Formula & System & Method & Quadrupole coupling eQVzz/h of ²⁷Al [MHz] & Net spin on the atom (in its Voronoi cell) [electrons] \\
\hline
wurtzite AlN & V$_{\mathrm{N}}$-B$_{\mathrm{Al}}$ associate, charge 0, spin 1/2, about Cs symmetry, nucleus: Al with 4 N at 1.88 to 1.91 Å, 2.87 Å from the atom with the most spin, mean of 2 alike, the lower in isotropic coupling's size of 2 such & PBEsol on HSE06 geometries & 2.28 & 0.016 \\